DFT results

SiH3 adsorbed on a bare NiSi(010) slab, Pnma convention with the shortest lattice constant along b, 0.89 intact molecules per nm² by r²SCAN+rVV10 (remark: the thin slab distorts; the surface is metastable, as it has a lower form; at best metastable, as a reacted form is lower in r2SCAN+rVV10) -> shortest Si-Ni bond length between adsorbate and surface 2.31 Å, minimum Si_ads–Si_surf bond length 2.33 Å, shortest H-Ni bond length between adsorbate and surface 1.60 Å, largest Δd(Si-H) on adsorption 0.170 Å